First-principles data

compound & space group & system & method & remark & result \\
\hline
monoclinic AuK$_5$Cl$_4$ & C2/m & - & HSE03 & - & computed smallest direct gap 3.749 eV \\
orthorhombic FePdMn$_4$ & Amm2 & - & DFT-PBEsol & doubtful & density of states N(E) averaged over approximately E$_F$ ± 0.2 eV 1.105 states/eV per atom; DOS spin polarization near E$_F$ 1.19 %; largest local magnetic moment (spin contribution) 1.647 μB \\
tetragonal AuRh$_5$ & P4/mmm & - & PBEsol+DMFT & - & largest lasting magnetic moment of any d shell in the paramagnetic regime 0.177 μB; largest instantaneous d-shell magnetic moment 1.328 μB; quasiparticle mass renormalization 1.237 \\
monoclinic BiSbTe$_2$O$_7$ & C2 & - & DFT-PBEsol & - & volume per atom 15.8 Å^3/atom \\
tetragonal Li$_2$IrHg & I4/mmm & - & hybrid DFT (HSE06) & - & density of states N(E) averaged over approximately E$_F$ ± 0.2 eV 0.279 states/eV per atom \\
tetragonal zircon BiVO4 & I41/amd & +2.25% uniaxial strain along [001] & LAK & - & computed smallest direct gap 3.161 eV \\
monoclinic Fe$_2$Nb$_2$Sc$_2$SiGe$_3$ & Cm & - & DFT-PBEsol & - & volume per atom 15.5 Å^3/atom \\
Cu2Co2In3Sn & Pmm2 & on the lattice of Cu2Au2In3Sn & DFT (r2SCAN) & doubtful: the result may have an error that comes from the set-up or the analysis & mean distance between the Co site and its first-shell neighbors 2.859 angstrom \\
tetragonal Ni$_2$NbSi$_2$ & I4/mmm & - & SevenNet-l3i5 (machine-learned potential) & without LO-TO splitting & highest optical phonon frequency at Γ 590 cm-1 \\
monoclinic Bi$_2$SrO$_4$ & C2/m & at 3 GPa & HSE06+D3(BJ) & - & computed smallest direct gap 3.675 eV \\
hexagonal AuTi$_4$AsO$_2$ & P$\bar{6}$m2 & - & DFT (r2SCAN) & - & formation enthalpy -1.60 eV/atom \\
triclinic C$_6$H$_{11}$NSe$_5$ & P1 & at 6 GPa & rVV10 & - & volume per atom 10.5 Å^3/atom \\
tetragonal CuPd$_5$P & P4/mmm & - & optPBE-vdW & - & formation enthalpy -0.28 eV/atom \\
Fe2CoNiB4 & Amm2 & +1% biaxial strain in the (010) plane & DFT (r2SCAN) & - & density of states N(E) averaged over approximately E$_F$ ± 0.2 eV 0.363 states/eV per atom; DOS spin polarization near E$_F$ 33.67 %; largest local magnetic moment (spin contribution) 1.277 μB \\
triclinic C$_3$Te$_8$ & P$\bar{1}$ & at 1 GPa & HISS & - & computed smallest direct gap 0.957 eV \\
tetragonal Zn$_2$Na$_2$SbAs & P$\bar{4}$m2 & - & MS1 & - & formation enthalpy -0.21 eV/atom \\
In5AlP3Sb3 & P3m1 & - & optPBE-vdW & - & volume per atom 30.6 Å^3/atom \\
hexagonal ZnSnSe$_2$ & P6$_3$mc & - & r2SCAN+rVV10 & - & formation enthalpy -0.49 eV/atom \\
tetragonal TiRu$_4$W$_3$ & I4/mmm & - & OFR2 & - & volume per atom 14.6 Å^3/atom \\
trigonal Ni$_6$N & P$\bar{3}$1m & - & TM & - & computed E$_g$ 0.00 eV \\
trigonal SnMg$_4$SiO$_8$ & P3m1 & - & WC & - & computed smallest direct gap 3.057 eV \\
tetragonal PbNb$_2$Ti & P4$_2$/mmc & - & AM05 & - & computed E$_g$ 0.00 eV \\
PuTl3 & Pm-3m & +4.5% biaxial strain in the (111) plane & DFT-PBEsol & doubtful & elastic strain energy 31.65 meV atom⁻¹ \\
tetragonal ZnCo$_2$Sc$_3$ & P4/mmm & no spin & DFT-PBEsol & - & density of states N(E) averaged over approximately E$_F$ ± 0.4 eV 0.638 states/eV per atom; energy difference ΔE relative to the calculation started from ferromagnetic (FM) order 5.20 meV per Co atom \\
NiCl3 & R-3 & - & vdW-DF2 & - & volume per atom 23.0 Å^3/atom \\
monoclinic Sn$_4$Ge$_2$S$_3$Te$_3$ & P2/m & at 4.5 GPa & WC & - & computed E$_g$ 0.00 eV \\
In2AlAs3 & P-3m1 & - & DFT (r2SCAN) & - & formation enthalpy -0.19 eV/atom \\
rhombohedral HgRb$_2$Cs$_2$Sb$_2$ & R$\bar{3}$m & +1% biaxial strain in the (0001) plane & PET-MAD-S 1.6 (machine-learned potential) & - & volume per atom 53.4 Å^3/atom \\
monoclinic Ge$_2$MoTe$_4$ & C2/m & - & PBEsol+DMFT & - & computed E$_g$ 0.00 eV \\
Nb4AlGeC2 & P-6m2 & - & mBEEF & - & formation enthalpy -0.57 eV/atom \\
rhombohedral WPtS$_4$ & R$\bar{3}$m & - & DFT (LDA) & doubtful: it includes the strain energy of another functional's geometry & formation enthalpy -0.62 eV/atom \\
SrBi2SnO6 & R3 & - & DFT-PBEsol & - & volume per atom 15.5 Å^3/atom \\